[DFT-PBEsol] Be3AlTi4N7 (space group P3m1), (01-13) surface: surface energy = 1.7 J/m2
[DFT-HSE06] Cr4 In1 Ni1 S8 (space group F-43m): calculated band gap = 1.5 eV
[DFT-r2SCAN] Ac2Pt2O7 (space group Fd-3m): density = 10.23 g/cm³, cohesive energy = 5.52 eV/atom
[r²SCAN+rVV10] P4 Pd3 S2 (space group P2_1/c), temperature: 300: mean lattice thermal conductivity with one isotope of each element at 300 K by the Boltzmann equation in r2SCAN = 24.46 W/(m K), share of the heat-carrying phonons' scattering that is by four-phonon collisions at 300 K by the Boltzmann equation in r2SCAN = 7.4 %, free path beyond which half of the heat is carried at 300 K by the Boltzmann equation in r2SCAN = 148.3 nm